Computed values

1. amorphous In-Zn oxide (In:Zn = 1:1), O atom (bonded to 4 In; 3.91 Å from the defect) at interstitial H (charge +1; as a hydroxyl; nearest metals Zn at 2.3 Å, Zn at 2.5 Å, In at 2.6 Å, Zn at 2.9 Å and In at 2.9 Å): LAK on r²SCAN geometries (remark: such values missed their lab check; a learned potential made the glass) ¹⁷O quadrupolar coupling constant C_Q -1.83 MHz
2. H-covered Si(001)-(2×1) with rebonded SB step edges, apart from the reacting sites, reaction SiH3Cl(g) → SiH3* + Cl* (dissociative adsorption) at the two atoms of the upper terrace's last dimer (bare Si and bare Si), 4.73 nm² slab cell: r²SCAN+rVV10 d(Si-Si) of the new bond, product 2.34 Å, d_Cl-Si (new bond, final state) 2.09 Å
3. Si(NCO)⁺ + F + 2e⁻ channel in electron ionization of gaseous SiF(NCO): ωB97M-V//ωB97X-D3(BJ) (remark: not checked against measurements) thermochemical threshold at 0 K 13.12 eV
4. oxygen vacancy (V_O) in the vicinity of the SiO₂/GaN(1-100) interface, site in the amorphous SiO₂ film, 2.2 Å off interface 2, CN = 2 (Si): HISS (remark: one site in one model; the same calculation in HSE06 missed its lab check) Hubbard U of the defect level, U_eff, with q = +1 as the middle charge state 0.03 eV
5. wurtzite aluminum nitride in P6₃mc, hexagonal, Ti_Al-C_N complex, ground-state configuration in each charge state: r²SCAN (remark: not checked against measurements) lowest principal value of the force dipole tensor at defect charge q = +1, Fermi level at the top of the valence band (positive when it dilates the crystal) 7.6 eV, second-largest principal value of the elastic dipole tensor Pij at q = +1 with the Fermi level at the valence band edge (positive sign for expansion) 8.1 eV, largest principal elastic dipole component, q = +1, Fermi level referenced to and set at the VBM (positive sign for lattice dilation) 8.1 eV
6. Re at the Mo(110)/TiN(111) coincidence interface with Ti-terminated TiN, 0.98 nm² of interface per solute atom, surface cell ratio 14:13, relative rotation 0.8°, residual TiN strain 0.2% / -2.7%: RPBE (remark: not checked against measurements; an idealized interface, with no sites tried inside the TiN) segregation energy at the most stable site, relative to a substitutional site in bulk Mo (negative = favorable segregation) -0.30 eV
7. aqueous-phase reaction of F⁻ with Si(GeH₃)(SiH₃)(OH)-H (SiGe cluster model) that breaks the Si-H bond, 1 M etchant, 3 more waters treated explicitly, associative channel, distinct from the lowest-lying path found: r²SCAN-D4/SMD//B3LYP-D4 (remark: this method missed its lab check) Gibbs energy of activation at 25 °C taken as the largest increase from the reactants or any preceding minimum 64.6 kJ/mol
8. tetragonal (P42/nmc) ZrO2 with Ga on 6.25% of the cation sites and Ta on 6.25% of the cation sites, stress-free, one quasi-random Zr28Ga2Ta2O64 cell: r²SCAN (remark: not checked against measurements; the tetragonal cell is distorted, and is tetragonal only on average; the cell is held, and may deform if free) average high-frequency dielectric constant ε∞ 5.01
9. HF-mediated Sc–O bond scission in the Sc₂O₃ model cluster Sc(OH)F(H₂O)-OSc(OH)₂(H₂O) in water, with 3 extra explicit water molecules and 1 M etchant, route where the new group first attaches to the metal: ωB97M-V/C-PCM//B3LYP-D4 (remark: this method missed its lab check; the change with temperature is unreliable; the metal has fewer neighbors than in many solids, so may react far more easily than its film; the metal may hold too few waters; ωB97M-V's barriers on metals are below measured ones; forms with a further bridge, which can be much lower, were left out) log10 of the per-bond transition state theory rate in s⁻¹ at 80 °C in 1 M etchant 6.8
10. clean Ru(0001), Si atom (in SiH; bonded to H, and to 3 Ru of the surface) of reacted SiH2 (split into SiH (on Ru) and H (on Ru)), θ = 0.99 nm⁻²: r²SCAN ΔSCF on r²SCAN+rVV10 geometries (remark: not checked against measurements; other products may be lower) Si 2p3/2 chemical shift from silicon bonded to 2 H in the free SiH₂ molecule, vacuum-referenced by adding the adsorbate-free surface's work function -4.48 eV, initial-state Si 2p3/2 binding energy shift (vs. Si bound to 2 H in gaseous SiH₂, work function of the adsorbate-free surface added) 0.07 eV, final-state (FS) term of the Si 2p3/2 CLS (ref. Si bound to 2 H in SiH₂ gas, adsorbate-free surface WF added) -4.55 eV
11. quartz (silica) in P3₂21, trigonal, P_Si-C_O complex, charge +1, spin 1, about C1 symmetry, nucleus: O with 1 P at 1.53 Å and 1 Si at 1.66 Å, 2.64 Å from the atom with the most spin: r²SCAN on HSE06 geometries (remark: in a test radical the isotropic part was over 25% off the all-electron value) ¹⁷O A_iso -9.16 MHz, axial component of the ¹⁷O hyperfine tensor, (A∥ − A_iso)/2 -2.87 MHz
12. H₂O on the bare TiN(100) surface, associative (non-dissociative) adsorption at 0.86 nm⁻²: RPBE shortest O_ads–Ti_surf bond distance 2.44 Å
13. Si-terminated IrSi(011) slab (axes b < a < c) carrying adsorbed HN(CH₃)₂: detailed balance with unit sticking on rev-vdW-DF2 (remark: this method missed its lab check on binding energies) log10 of the thermal desorption rate constant k_des in s⁻¹ at 200 °C 0.0, log10 of the thermal desorption rate constant k_des in s⁻¹ at 300 °C 2.9, log10 of the thermal desorption rate constant k_des in s⁻¹ at 400 °C 4.9
14. 4H-silicon carbide in P6₃mc, hexagonal, Cᵢ, ground-state configuration in each charge state: HSE06 (remark: the spin is unsure; not checked against measurements) V_rel (q = 0) 13.1 Å^3, dE_f/dε for biaxial strain in the (001) plane, tension positive, q = 0 -364 meV/%, strain sensitivity of the defect formation energy under [100] uniaxial tensile stress, signed minimum over orientations (q = 0) -196 meV/%, strain sensitivity of the defect formation energy under [100] uniaxial tensile stress, signed maximum over orientations (q = 0) -40 meV/%
15. (Gd, Ta)-codoped t-HfO₂ (P42/nmc) with dopants on 6.25% and 6.25% of cation sites, respectively, cell and ions relaxed to zero stress, single Hf₂₈Gd₂Ta₂O₆₄ SQS cell: GGA-PBEsol (remark: the same calculation in r2SCAN+rVV10 missed its lab check; the tetragonal cell is distorted, and is tetragonal only on average; functionals disagree widely) average clamped static dielectric constant 46.2, lowest principal low-frequency permittivity at constant strain, electronic plus ionic 21.6, intermediate principal static dielectric constant at constant strain 52.3, largest principal static εr at constant strain 64.9
16. monoclinic (P21/c) Hf0.5Zr0.5O2 with Ca on 3.12% of the cation sites and compensating vacancies on 1.56% of the O sites, clamped to the polar phase's (111) plane at +2% biaxial strain, in its own lowest orientation, one quasi-random Zr16Hf15CaO63 cell: HSE06 on r²SCAN+rVV10 geometries (remark: not checked against measurements) top of the occupied states relative to that of the polar orthorhombic Pca2_1 film, anion-aligned -0.14 eV, conduction band edge relative to that of the polar Pca21 film, with levels aligned at the anions -0.09 eV